r2SCAN gives palladium(II) metaarsenate (P-31m, #162) a mean phonon frequency (Pd) of 155 cm-1, a mean phonon frequency (As) of 315 cm-1 and a mean phonon frequency (O) of 516 cm-1.